Calculated properties

| compound | system | theory | remark | result |
|---|---|---|---|---|
| one O-for-Al substitution 5.3 Å deep in Al3Ta(110) with Al termination | O displaced from the lattice site after relaxation | BEEF-vdW on rescaled rev-vdW-DF2 geometries | the same calculation in rev-vdW-DF2 missed its lab check on pure metals | E_f(O_Al) referenced to H2O(g) − H2(g) and solid Al 2.55 eV |
| substitutional Ru at the Ni site 0.5 Å below the Ni/Si-terminated NiSi(111) surface | cell edges b₀ < a₀ < c₀ | BEEF-vdW on rescaled rev-vdW-DF2 geometries | the same calculation in rev-vdW-DF2 missed its lab check on pure metals | formation energy of substitutional Ru on the Ni site, referenced to solid Ru and ferromagnetic solid Ni 0.28 eV; segregation energy relative to the equivalent site 4.0 Å below the surface (negative if this site is favored) 0.26 eV |
| substitutional indium on an tungsten site in a-W2N | average over sites | RPBE on r2SCAN geometries | not checked against measurements; a learned potential made the glass | substitutional defect formation energy (bulk In and bulk W reservoirs) 1.24 eV |
| Rh(100) with one Rh atom 1.8 Å below the surface replaced by B | B displaced from the lattice site after relaxation | BEEF-vdW on rescaled rev-vdW-DF2 geometries | the same calculation in rev-vdW-DF2 missed its lab check on pure metals | substitution energy of B for Rh (B referenced to gas-phase BH3 minus 3/2 H2, Rh to solid Rh) -0.56 eV; segregation energy relative to the equivalent site 3.7 Å below the surface (negative if this site is favored) -0.88 eV |
| Si-terminated C54 TiSi2(111) slab with Sb substituted at one Si site 0.6 Å below the surface | unit cell with a < b < c, Sb leaves the site during geometry optimization | RPBE on rescaled rev-vdW-DF2 geometries | the same calculation in rev-vdW-DF2 missed its lab check on pure metals; the clean surface is partly reconstructed | substitution energy of Sb for Si (Sb referenced to gas-phase SbH3 minus 3/2 H2, Si to solid Si) -1.23 eV; segregation energy relative to the equivalent site 4.4 Å below the surface (negative if this site is favored) -1.49 eV |
| Ru in place of one Co atom in the top plane of the ferromagnetic Co(0001) surface | - | rev-vdW-DF2 | this method missed its lab check on pure metals | formation energy of substitutional Ru on the Co site, referenced to solid Ru and ferromagnetic solid Co 0.64 eV; segregation energy relative to the equivalent site 4.0 Å below the surface (negative if this site is favored) -0.13 eV |
| ruthenium replacing one host atom in the outermost plane of the copper (100) surface | - | RPBE on rescaled rev-vdW-DF2 geometries | the same calculation in rev-vdW-DF2 missed its lab check on pure metals | formation energy of substitutional Ru on the Cu site (referenced to the elemental solids) 1.72 eV; segregation energy relative to the equivalent site 5.4 Å below the surface (negative if this site is favored) 0.79 eV |
| substitutional Ag at the Co site 0.9 Å below the Co/Si-terminated CoSi(100) surface | Ag displaced from the lattice site after relaxation | RPBE on rescaled rev-vdW-DF2 geometries | the same calculation in rev-vdW-DF2 missed its lab check on pure metals; the clean slab may be magnetic | formation energy of substitutional Ag on the Co site, referenced to solid Ag and ferromagnetic solid Co 1.18 eV |
| substitutional molybdenum on an palladium site in a-Pd80Si20 | average over sites | RPBE on r2SCAN geometries | not checked against measurements; a learned potential made the glass | substitutional defect formation energy (bulk Mo and bulk Pd reservoirs) 1.30 eV |
| Sn in place of one Al atom 2.2 Å below the Al/Ir-terminated IrAl(110) surface | - | r2SCAN+rVV10 on rescaled rev-vdW-DF2 geometries | the same calculation in rev-vdW-DF2 missed its lab check on pure metals | substitutional defect formation energy with chemical potentials from solid α-Sn and solid Al 2.64 eV; segregation energy relative to the equivalent site 4.4 Å below the surface (negative if this site is favored) -0.40 eV |
| B in place of one Si atom in the top plane of the Si-terminated MnP-type RhSi(011) surface | cell edges b₀ < a₀ < c₀ | rev-vdW-DF2 | this method missed its lab check on pure metals | substitution energy of B for Si (B referenced to gas-phase BH3 minus 3/2 H2, Si to solid Si) 0.26 eV; segregation energy relative to the equivalent site 4.2 Å below the surface (negative if this site is favored) -0.53 eV |
| stepped Mo(321) with one Mo atom at a depth of 4.0 Å replaced by Cl | - | rev-vdW-DF2 | this method missed its lab check on pure metals | formation energy of substitutional Cl on the Mo site relative to HCl(g) − 1/2 H2(g) and Mo(s) 3.61 eV |
| carbon replacing one host atom in the outermost plane of the ruthenium (10-10) surface | C displaced from the lattice site after relaxation | r2SCAN+rVV10 on rescaled rev-vdW-DF2 geometries | the same calculation in rev-vdW-DF2 missed its lab check on pure metals | C-on-Ru formation energy E_form (chemical potentials: gas-phase CH4 − 2 H2 for C, elemental solid for Ru) 2.63 eV; segregation energy relative to the equivalent site 4.6 Å below the surface (negative if this site is favored) -2.19 eV |
| stepped Ir(211) with one Ir atom at a depth of 4.6 Å replaced by Si | - | rev-vdW-DF2 | this method missed its lab check on pure metals | formation energy of substitutional Si on the Ir site (referenced to the elemental solids) -0.18 eV |
| (112) slab of tetragonal MoSi2 with one H atom substituted at the Mo site 3.1 Å below its Si-terminated surface | H sits at the side of the vacancy, whose formation is included | r2SCAN+rVV10 on rescaled rev-vdW-DF2 geometries | the same calculation in rev-vdW-DF2 missed its lab check on pure metals | substitution energy (H taken from gaseous ½ H2, Mo returned to solid Mo) 3.65 eV; segregation energy relative to the equivalent site 5.0 Å below the surface (negative if this site is favored) -0.63 eV |
| Ta_Ni defect 4.2 Å beneath the Al/Ni-terminated (110) surface of NiAl | - | BEEF-vdW on rescaled rev-vdW-DF2 geometries | the same calculation in rev-vdW-DF2 missed its lab check on pure metals | formation energy of substitutional Ta on the Ni site, referenced to solid Ta and ferromagnetic solid Ni 2.53 eV |
| In in place of one Si atom 4.5 Å below the Si-terminated IrSi(011) surface | axes b < a < c | rev-vdW-DF2 | this method missed its lab check on pure metals; a whole plane shifted sideways, so it may depend on the slab's size | substitution energy of In for Si (In referenced to gas-phase InH3 minus 3/2 H2, Si to solid Si) -0.09 eV |
| Rh in place of one Co atom 0.7 Å below the Si-terminated CoSi2(111) surface | - | BEEF-vdW on rescaled rev-vdW-DF2 geometries | the same calculation in rev-vdW-DF2 missed its lab check on pure metals; the thin clean slab is slightly more stable with its upper planes slid | formation energy of substitutional Rh on the Co site, referenced to solid Rh and ferromagnetic solid Co -0.32 eV; segregation energy relative to the equivalent site 3.8 Å below the surface (negative if this site is favored) -0.38 eV |
| W(100) with one W atom 3.1 Å below the surface replaced by Sn | - | rev-vdW-DF2 | this method missed its lab check on pure metals | substitutional defect formation energy with chemical potentials from solid α-Sn and solid W 1.71 eV; segregation energy relative to the equivalent site 4.6 Å below the surface (negative if this site is favored) -0.44 eV |
| Ga in place of one Pt atom 4.0 Å below the Si-terminated PtSi(011) surface | axes b < a < c | rev-vdW-DF2 | this method missed its lab check on pure metals | substitution energy of Ga for Pt (Ga referenced to gas-phase GaH3 minus 3/2 H2, Pt to solid Pt) 1.01 eV |
| I in place of one Si atom 0.5 Å below the Si-terminated tetragonal WSi2(112) surface | I relaxes off the site | rev-vdW-DF2 | this method missed its lab check on pure metals | formation energy of substitutional I on the Si site relative to HI(g) − 1/2 H2(g) and Si(s) -0.72 eV; segregation energy relative to the equivalent site 4.4 Å below the surface (negative if this site is favored) -4.74 eV |
| single Cu-for-Al substitution in the surface plane of RuAl(110) with mixed Al/Ru termination | - | rev-vdW-DF2 | this method missed its lab check on pure metals | formation energy of substitutional Cu on the Al site (referenced to the elemental solids) 1.99 eV; segregation energy relative to the equivalent site 4.2 Å below the surface (negative if this site is favored) -0.19 eV |
| tantalum replacing one host atom in the outermost plane of the platinum (111) surface | - | RPBE on rescaled rev-vdW-DF2 geometries | the same calculation in rev-vdW-DF2 missed its lab check on pure metals | formation energy of substitutional Ta on the Pt site (referenced to the elemental solids) -2.49 eV; segregation energy relative to the equivalent site 4.6 Å below the surface (negative if this site is favored) 1.08 eV |
| Pd(111) with one Pd atom 4.5 Å below the surface replaced by Sn | - | r2SCAN+rVV10 on rescaled rev-vdW-DF2 geometries | the same calculation in rev-vdW-DF2 missed its lab check on pure metals | substitutional defect formation energy with chemical potentials from solid α-Sn and solid Pd -2.38 eV |